| Formula | Space group | System | Method | Result |
|---|---|---|---|---|
| TiNb3V7Mo | Cm | - | DFT-r2SCAN | London penetration depth without defects in r2SCAN, with any correction for spin-orbit coupling 90 nm; coherence length without defects in r2SCAN, with any correction for spin-orbit coupling 313 nm; product of λ and the phonons' mean square energy in r2SCAN, with any correction for spin-orbit coupling 236 meV²; logarithmic mean energy of the phonons that couple in r2SCAN, with any correction for spin-orbit coupling 19.4 meV; thermodynamic critical field at 0 K 9 mT |
| Li5HfTa6O12F3 | P-6c2 | - | DFT-r2SCAN | formation energy -2.7 eV per atom |
| Ta₂MoCN₂ | Amm2 | - | phonons alone in r2SCAN, at 300 K | mean free path of electrons at 300 K 25.0 nm |
| CuCdPt₂O₆ | Cmmm | - | r2SCAN+rVV10 | bulk modulus 214 GPa |
| ZnMnS2 | Pna21 | (120) surface | DFT-r2SCAN | surface energy 0.5 J/m² |
| Be₂AlPN₄ | I4̄ | - | DFT-HSE06 | volume 8 Å³ per atom |
| NaGaSnP₂ | P6₃mc | temperature: 300 | Boltzmann equation in the hybrid HSE06 | mean lattice thermal conductivity at 300 K by the Boltzmann equation in HSE06 4.42 W/(m K); lattice thermal conductivity in HSE06 at 300 K in the worst direction 1.27 W/(m K); ratio of the lattice thermal conductivity in HSE06 at 300 K in the best direction to that in the worst 4.7; mean width of the phonons, as a share of their frequency, in HSE06 at 300 K 1.8 %; share of the lattice thermal conductivity that is tunnelling between modes at 300 K by the Boltzmann equation in HSE06 1.76 % |
| Fe₂MnGa | P4/mmm | - | DFT-r2SCAN | volume 13 Å³ per atom |